- Ba3Si4 [No. 71]: DFT (r2SCAN) mean Bader charge (Ba) 1.09 e, mean Bader charge (Si) -0.82 e
- Cs2LiTiSb2 [No. 72]: r2SCAN+rVV10 mean Bader charge (Cs) 0.68 e, mean Bader charge (Li) 0.87 e, mean Bader charge (Ti) 1.24 e, mean Bader charge (Sb) -1.74 e
- YCu4ZnGa2 [No. 166]: DFT (r2SCAN) mean Bader charge (Y) 1.69 e, mean Bader charge (Cu) -0.42 e, mean Bader charge (Zn) 0.17 e, mean Bader charge (Ga) -0.09 e
- Mg5Ni2Ga12 [Cmmm]: DFT (r2SCAN) mean Bader charge (Mg) 1.57 e, mean Bader charge (Ni) -0.54 e, mean Bader charge (Ga) -0.56 e
- Mn3NbO8 [Cc]: r2SCAN+U mean Bader charge (Mn) 1.95 e, mean Bader charge (Nb) 2.86 e, mean Bader charge (O) -1.09 e
- NaCo(CO3)(PO4) [No. 4]: r2SCAN+U mean Bader charge (Na) 0.91 e, mean Bader charge (Co) 1.74 e, mean Bader charge (C) 2.38 e, mean Bader charge (P) 3.87 e, mean Bader charge (O) -1.27 e
- Ca2NiIr4P3 [No. 115]: DFT (r2SCAN) mean Bader charge (Ca) 1.41 e, mean Bader charge (Ni) 0.14 e, mean Bader charge (Ir) -0.62 e, mean Bader charge (P) -0.16 e
- Ag2MnAsS4 [I-4]: DFT (r2SCAN) mean Bader charge (Ag) 0.45 e, mean Bader charge (Mn) 1.20 e, mean Bader charge (As) 0.95 e, mean Bader charge (S) -0.77 e
- LaSbSe [No. 129]: r2SCAN+rVV10 mean Bader charge (La) 1.74 e, mean Bader charge (Sb) -0.48 e, mean Bader charge (Se) -1.25 e
- Ba2CuIr3O12 [No. 2]: r2SCAN+U mean Bader charge (Ba) 1.68 e, mean Bader charge (Cu) 1.25 e, mean Bader charge (Ir) 2.21 e, mean Bader charge (O) -0.94 e
- RhPtGa3 [No. 71]: DFT (r2SCAN) mean Bader charge (Rh) -0.86 e, mean Bader charge (Pt) -1.00 e, mean Bader charge (Ga) 0.62 e
- TiIr4Zn3 [No. 139]: DFT (r2SCAN) mean Bader charge (Ti) 1.64 e, mean Bader charge (Ir) -0.84 e, mean Bader charge (Zn) 0.58 e
- Pd6ZnIn3 [No. 11]: DFT (r2SCAN) mean Bader charge (Pd) -0.43 e, mean Bader charge (Zn) 0.45 e, mean Bader charge (In) 0.71 e
- Mn2CuSb3 [No. 115]: DFT (r2SCAN) mean Bader charge (Mn) 0.59 e, mean Bader charge (Cu) -0.13 e, mean Bader charge (Sb) -0.35 e
- Mg3Pd2Ga3 [No. 63]: DFT (r2SCAN) mean Bader charge (Mg) 1.57 e, mean Bader charge (Pd) -1.55 e, mean Bader charge (Ga) -0.54 e
- Ag2AtF·H2O [No. 4]: r2SCAN+rVV10 mean Bader charge (Ag) 0.44 e, mean Bader charge (O) -1.27 e, mean Bader charge (H) 0.66 e, mean Bader charge (At) -0.13 e, mean Bader charge (F) -0.79 e
- C4H6HgN8S2 [No. 14]: r2SCAN+rVV10 mean Bader charge (Hg) 0.73 e, mean Bader charge (C) 0.58 e, mean Bader charge (N) -0.44 e, mean Bader charge (H) 0.09 e, mean Bader charge (S) -0.03 e
- Fe3TiV2(PO4)6 [P1]: r2SCAN+U mean Bader charge (Fe) 2.05 e, mean Bader charge (Ti) 2.47 e, mean Bader charge (V) 1.87 e, mean Bader charge (P) 3.91 e, mean Bader charge (O) -1.49 e
- Y2AlSn [No. 38]: DFT (r2SCAN) mean Bader charge (Y) 1.52 e, mean Bader charge (Al) -0.85 e, mean Bader charge (Sn) -2.19 e
- Gd2Mg3Ni2 [No. 65]: DFT (r2SCAN) mean Bader charge (Gd) 1.24 e, mean Bader charge (Mg) 0.16 e, mean Bader charge (Ni) -1.49 e
- TaFe [No. 166]: DFT (r2SCAN) mean Bader charge (Ta) 0.52 e, mean Bader charge (Fe) -0.52 e
- SmRu2P2 [I4/mmm]: DFT (r2SCAN) mean Bader charge (Sm) 1.62 e, mean Bader charge (Ru) -0.28 e, mean Bader charge (P) -0.53 e
- LiInSnO4 [No. 74]: DFT (r2SCAN) mean Bader charge (Li) 0.92 e, mean Bader charge (In) 1.92 e, mean Bader charge (Sn) 2.49 e, mean Bader charge (O) -1.33 e
- Y2AgGa [No. 225]: DFT (r2SCAN) mean Bader charge (Y) 1.57 e, mean Bader charge (Ag) -1.41 e, mean Bader charge (Ga) -1.73 e